* monolayer hafnium disulfide stacked on monolayer molybdenum trioxide: r²SCAN+rVV10 with HSE06 band edges (remark: unreliable, as it has next to no gap) electron barrier from the lower sheet into the upper 1.454 eV
* titanium(0001)/lanthanum oxybromide (001) (matlockite type): r²SCAN+rVV10 (remark: this method failed a lab check: a work of adhesion's change between two substrates) work of separation 0.81 J/m², work of adhesion (at most twice the metal's surface energy) 0.81 J/m², contact angle 132 degrees
* ErSb on Ge(110): r²SCAN with HSE06 band edges (remark: this method failed its lab check; 4f levels left out) electron barrier 0.58 eV, hole barrier 0.07 eV
* hexagonal boron nitride (0001) on copper(111): r²SCAN+rVV10 (remark: this method missed its lab check) static permittivity of the film's bulk crystal along the normal 3.34, electronic permittivity of the film's bulk crystal along the normal 2.77
* YGe3(010) on scandium phosphate (110): r²SCAN+rVV10 shortest distance across 2.26 Å, interface dipole -1.07 eV
* calcium sulfate (010) contacted by TiRu(100): r²SCAN+rVV10 with HSE06 band edges (remark: this method failed a lab check: a barrier's change between two metals on one substrate) electron barrier 1.70 eV, hole barrier 6.51 eV
* monolayer MoSi2N4 on Mo(111): r²SCAN+rVV10 unrelaxed work of separation 0.516 J/m², spacing 2.671 Å, work function of the contact 4.097 eV, change of vacuum level on adding the sheet -0.640 eV
* Ti5Se4(110) on barium zinc oxysulfide (010): r²SCAN+rVV10 (remark: this method failed a lab check: work of separation) work of separation 0.53 J/m²